Simulation summary

formula & space group & system & method & remark & activation energy of diffusion at a fixed vacancy concentration [eV] \\
\hline
RuSi & Pm$\bar{3}$m & vacancy-mediated migration of calcium, occupying the Ru lattice site, associated with a missing Ru atom & DFT-r2SCAN & this method missed its lab check; may not be converged with the cell's size; an upper bound & 2.92 \\
TiSi$_2$ & Cmcm & vacancy-mediated migration of nickel, on the Ti site, paired with a V_Ti, axes a < c < b & optB86b-vdW on r²SCAN geometries & the same calculation in r2SCAN missed its lab check & 3.54 \\
W$_2$C & P$\bar{3}$1m & vacancy-mediated migration of zinc, occupying the W lattice site, associated with a missing W atom & PBEsol on r²SCAN geometries & the same calculation in r2SCAN missed its lab check & 2.70 \\
IrAl & Pm$\bar{3}$m & vacancy-mediated migration of bismuth, occupying the Ir lattice site, associated with a missing Ir atom & DFT-r2SCAN & this method missed its lab check; the ideal crystal is unstable in this method; may not be converged with the cell's size; an upper bound & 3.78 \\
Ta$_2$C & P$\bar{3}$m1 & vacancy-mediated migration of rhodium, occupying the Ta lattice site, associated with a missing Ta atom & PBEsol on r²SCAN geometries & the same calculation in r2SCAN missed its lab check & 2.67 \\
Pd2Si & P-62m & Zr migration by the vacancy mechanism, on Pd's site, paired with a vacancy of Pd & optB86b-vdW on r²SCAN geometries & the same calculation in r2SCAN missed its lab check; the whole cell distorts, so it may depend on the cell's size & 1.34 \\
NbN & P$\bar{6}$m2 & vacancy-mediated migration of tantalum, occupying the Nb lattice site, associated with a missing Nb atom & optB86b-vdW on r²SCAN geometries & the same calculation in r2SCAN missed its lab check & 3.13 \\
RhSi & Pnma & Ir migration by the vacancy mechanism, starting from Ir on Si's site and a vacancy of Si, whose lowest pair has Ir moved to Rh's site, axes b < a < c & PBEsol on r²SCAN geometries & the same calculation in r2SCAN missed its lab check; may not be converged with the cell's size & 0.24 \\
Mo$_3$Si & Pm$\bar{3}$n & vacancy-mediated migration of aluminum, occupying the Mo lattice site, associated with a missing Mo atom & optB86b-vdW on r²SCAN geometries & the same calculation in r2SCAN missed its lab check; an upper bound & 1.97 \\
Nb$_4$N$_3$ & I4/mmm & vacancy-mediated migration of nickel, occupying the Nb lattice site, associated with a missing Nb atom & optB86b-vdW on r²SCAN geometries & the same calculation in r2SCAN missed its lab check; a lower path may be missing & 2.95 \\
Ru$_2$Al$_3$ & I4/mmm & vacancy-mediated migration of vanadium, occupying the Ru lattice site, associated with a missing Ru atom & DFT-r2SCAN & this method missed its lab check; an upper bound & 2.99 \\
Nb$_2$N & P$\bar{3}$1m & vacancy-mediated migration of titanium, occupying the Nb lattice site, associated with a missing Nb atom & PBEsol on r²SCAN geometries & the same calculation in r2SCAN missed its lab check & 3.18 \\
HfB$_2$ & P6/mmm & vacancy-mediated migration of vanadium, occupying the Hf lattice site, associated with a missing Hf atom & DFT-r2SCAN & this method missed its lab check; may not be converged with the cell's size & 5.74 \\
RhAl & Pm$\bar{3}$m & vacancy-mediated migration of zirconium, occupying the Rh lattice site, associated with a missing Rh atom & PBEsol on r²SCAN geometries & the same calculation in r2SCAN missed its lab check; may not be converged with the cell's size; an upper bound & 3.44 \\
OsAl & Pm$\bar{3}$m & vacancy-mediated migration of lithium, occupying the Os lattice site, associated with a missing Os atom & RPBE on r²SCAN geometries & the same calculation in r2SCAN missed its lab check; an upper bound & 2.51 \\
Ti$_2$N & P4$_2$/mnm & vacancy-mediated migration of lanthanum, occupying the Ti lattice site, associated with a missing Ti atom & PBEsol on r²SCAN geometries & the same calculation in r2SCAN missed its lab check & 1.62 \\